elemental silicon [Fd-3m], ordered alloy with arsenic at a site fraction x = 1/8 on the silicon sublattice, electrically neutral P-43m cell of Si7As, tensile test along [111], fully relaxed apart from the imposed strain; r²SCAN; energy relative to the unstrained structure at 15% tensile strain: 151.5 meV atom⁻¹; energy relative to the unstrained structure at 17.5% tensile strain: 194.4 meV atom⁻¹; energy relative to the unstrained structure at 20% tensile strain: 238.7 meV atom⁻¹; energy relative to the unstrained structure at 22.5% tensile strain: 283.5 meV atom⁻¹; energy relative to the unstrained structure at 25% tensile strain: 327.7 meV atom⁻¹